| compound | system | theory | remark | base-10 logarithm of the per-site rate (s⁻¹, per free site) of barrier crossing from the gas at 1 Torr and 600 °C | base-10 logarithm of the per-site rate (s⁻¹, per free site) of barrier crossing from the gas at 1 Torr and 800 °C | base-10 logarithm of the per-site rate (s⁻¹, per free site) of barrier crossing from the gas at 1 Torr and 1000 °C |
|---|---|---|---|---|---|---|
| 2×1 reconstruction of the clean Si(001) surface | reaction Si2H6(g) → Si2H5* + H* (dissociative adsorption) at facing atoms of two dimer rows (bare Si and bare Si), surface supercell of 2.36 nm² | transition-state theory on r²SCAN+rVV10 | this method missed its lab check on barriers; a state with two lone dangling bonds may have a lower, spin-polarized form; the saddle may be that of another motion | 4.6 | 4.1 | 3.8 |